First-principles data

formula  case  theory  remark  result
Sr-doped polar orthorhombic Hf0.5Zr0.5O2 (Pca2₁) with Sr on 3.12% of cation sites and charge-compensating vacancies on 1.56% of O sites  (001) film, equibiaxial strain -2%, one SQS realization (Zr16Hf15SrO63), lowest unconstrained path found for polarization switching in 32 f.u.  r²SCAN+rVV10  not checked against measurements  ferroelectric switching barrier 29.1 meV per formula unit
HF attack on the germanium model cluster Ge(GeH3)(OH)2-GeH3 with Ge–Ge bond rupture in aqueous solution  with 1 more explicit water and 1 M etchant, direct path bypassing any adduct  ωB97M-V/SMD//B3LYP-D4  this method missed its lab check; the change with temperature is unreliable; ωB97M-V's barriers for Ge and SiGe are far above those from measured etch rates  Gibbs free energy barrier at 80 °C (largest rise from the reactants or any preceding minimum) 185.6 kJ/mol; log10 k (Eyring, per bond, k in s⁻¹, 80 °C, 1 M etchant) -14.6